DFT results

Within r2SCAN+rVV10, ZnGaAsS (R3m, #160) (temperature: 700) is found to have a maximum directional lattice thermal conductivity at 700 K from the Boltzmann transport equation with r2SCAN of 8.28 W/(m·K), a mean κ_lat at 700 K with no phonon–isotope scattering (r2SCAN phonon BTE) of 8.23 W/(m·K), a four-phonon (4ph) share of scattering among the phonons responsible for heat transport at 700 K from the Peierls–Boltzmann equation in r2SCAN of 21.0 %, a phonon mean free path at 50% cumulative lattice thermal conductivity at 700 K (BTE, r2SCAN) of 75.3 nm, an aa component of the lattice thermal conductivity tensor at 700 K (BTE with r2SCAN force constants) of 8.28 W/(m·K) and a lattice thermal conductivity along the b axis at 700 K (BTE, r2SCAN) of 8.28 W/(m·K).